First-principles data

At the PBE level, Y2RuIn in P4/mmm shows a D_calc of 6.96 g cm⁻³, a decomposition energy ΔEd (compound minus competing phases) of -47 meV atom⁻¹, an atomisation energy per atom of 4.82 eV/atom and a density of states at the Fermi level of 0.45 per eV per atom.

At the anisotropic Eliashberg theory in PBEsol level, Cd3In in Pm-3m shows a Tc obtained by solving the anisotropic Eliashberg equations of 1.2 K.

At the r²SCAN, harmonic level, tetragonal Zr2Cu shows a r2SCAN wavenumber of the lowest Γ-point optical phonon (negative when imaginary) of 126 cm^-1, a highest optical phonon frequency at the Gamma point calculated with r2SCAN without LO/TO splitting of 214 cm^-1, a softest cell-doubling zone-boundary phonon in r2SCAN (imaginary frequencies given as negative) of 21 cm^-1, a frequency of the leading phonon instability in r²SCAN (negative, 0 if no mode is unstable) of 0 cm^-1, an ω_max (r2SCAN) of 214 cm^-1 and a r²SCAN mean phonon frequency of 135 cm^-1.

At the r2SCAN level, LuInF6 in R-3 shows a net magnetic moment μ of 0.00 μB/atom.

At the r²SCAN+rVV10 level, ordered BiI0.5Br0.5 in C2/m shows a volume per atom of 38.1 A^3/atom.

According to r2SCAN, Na2SnSe3 in Aea2 has a ground-state exciton binding energy including lattice screening of 0.0645 eV, a radius aX of the lowest-lying exciton (lattice polarisation included) of 13.2 Å, a relative reduction in the lowest exciton's binding energy due to phonon screening of 47 %, an upper phonon energy cutoff capturing nine-tenths of the lattice contribution to screening of 33 meV and a ratio of direct exciton binding energy to highest polar phonon energy of 1.93.

According to derived from a sum over the Fermi surface (r²SCAN on LDA's structure, without spin-orbit coupling), Ta3Au7Cd6 in P4/mmm has a plasma frequency spread Δωp (max − min) of 3.80 eV.

At the r2SCAN level, RaPbO3 in Pm-3m shows a net magnetic moment μ of 0.00 μB/atom.

At the HSE06 level, Cs3RhClF5 in C2/m shows a calculated smallest direct band-gap energy Eg,dir of 4.24 eV.

According to r²SCAN+D4, LuCdCCl in P-3m1 has an E_f of -0.82 eV/atom.

According to r2SCAN, LaCoSi2 in Cmcm has an E_f of -0.68 eV/atom.

At the r2SCAN level, Y6MoO12 in R-3 shows a D_calc of 5.33 g cm⁻³, a decomposition energy ΔEd (compound minus competing phases) of -1 meV atom⁻¹ and an atomisation energy per atom of 6.95 eV/atom.